Calculated properties

Calculations on NiN8H12O6 (P-3c1, No. 165) with r²SCAN+rVV10 yield an electrons per atom (filled shells, H 1s) of 0.4 and a band centre from the valence band top (filled shells, H 1s) of -7.39 eV.

With r2SCAN, we obtain for (O2)Zn2F5 (Cmmm) an electrons per atom (filled shells, Zn 3d) of 9.9, a band centre from the Fermi level (filled shells, Zn 3d) of -3.46 eV, an electrons per atom (filled shells, O 2p) of 3.5, a band centre from the Fermi level (filled shells, O 2p) of -6.93 eV, an electrons per atom (filled shells, F 2p) of 5.7 and a band centre from the Fermi level (filled shells, F 2p) of -2.58 eV.

With r²SCAN+U+rVV10, we obtain for ScFe2Cl8 (Cm, No. 8) an electrons per atom (filled shells, Fe 3d) of 6.0, a band centre from the valence band top (filled shells, Fe 3d) of -5.01 eV, an electrons per atom (filled shells, Sc 3d) of 1.5, an electrons per atom (filled shells, Cl 3p) of 5.5 and a band centre from the valence band top (filled shells, Cl 3p) of -2.81 eV.

With r2SCAN, we obtain for ZnPt9Ta2 (P4/mmm, No. 123) an electrons per atom (filled shells, Ta 5d) of 3.8, a band centre from the Fermi level (filled shells, Ta 5d) of -4.63 eV, an electrons per atom (filled shells, Pt 5d) of 9.0, a band centre from the Fermi level (filled shells, Pt 5d) of -4.20 eV, an electrons per atom (filled shells, Zn 3d) of 10 and a band centre from the Fermi level (filled shells, Zn 3d) of -7.60 eV.

Calculations on Ag2Cr3TaS8 (Pmna) with r2SCAN yield an electrons per atom (filled shells, Ag 4d) of 9.7, a band centre from the valence band top (filled shells, Ag 4d) of -3.69 eV, an electrons per atom (filled shells, Cr 3d) of 4.7, a band centre from the valence band top (filled shells, Cr 3d) of -2.42 eV, an electrons per atom (filled shells, Ta 5d) of 3.4 and an electrons per atom (filled shells, S 3p) of 4.7.

With r²SCAN+rVV10, we obtain for SnTlAsSe3 (P2_1/m, No. 11) an electrons per atom (filled shells, As 4s) of 1.9, a band centre from the valence band top (filled shells, As 4s) of -10.39 eV, an electrons per atom (filled shells, As 4p) of 2.7, an electrons per atom (filled shells, Se 4p) of 4.4 and a band centre from the valence band top (filled shells, Se 4p) of -3.02 eV.

With r2SCAN, we obtain for Dy3SnC (Pm-3m) an electrons per atom (filled shells, Dy 5d) of 2.0, an electrons per atom (filled shells, Sn 5s) of 1.3, a band centre from the Fermi level (filled shells, Sn 5s) of -7.84 eV, an electrons per atom (filled shells, Sn 5p) of 3.1, a band centre from the Fermi level (filled shells, Sn 5p) of -2.53 eV and an electrons per atom (filled shells, C 2p) of 3.3.

Calculations on MoWVNb (F-43m, No. 216) with r2SCAN yield an electrons per atom (filled shells, Mo 4d) of 5.3 and a band centre from the Fermi level (filled shells, Mo 4d) of -2.34 eV.